First-principles data

| compound | symmetry | case | functional | remark | result |
|---|---|---|---|---|---|
| B₃ON₂F | Pnma, orthorhombic | - | r2SCAN+rVV10 | - | formation energy -1.97 eV per atom |
| NaCr4Tc(CO)20(C2HNF2)3(CN)F2 | P1 | - | HSE | - | theoretical least direct gap 2.11 eV |
| Zr₄InN₅ | I4/m, tetragonal | - | r²SCAN | - | net magnetic moment 0.00 μB per atom |
| ThAs2 | Pnma | (210) surface | RPBE | on (210), N next to Th, H to As and Th | barrier to splitting gaseous NH3 in RPBE 0.12 eV; barrier to splitting adsorbed NH3 in RPBE 0.88 eV; transition-state energy for splitting NH3 in RPBE 0.12 eV |